| Formula | Symmetry | Case | Theory | Result |
|---|---|---|---|---|
| LiHf3Re2 | Fd-3m | - | r2SCAN+rVV10 | work of adhesion to sapphire(0001) (r2SCAN+rVV10) 2.86 J m-2; W_ad/W_coh on α-Al2O3(0001) (r2SCAN+rVV10) 0.63 |
| Hf2ReAl | P4/mmm | partner: sapphire(0001) | r2SCAN+rVV10 | work of adhesion to sapphire(0001) (r2SCAN+rVV10) 1.74 J m-2 |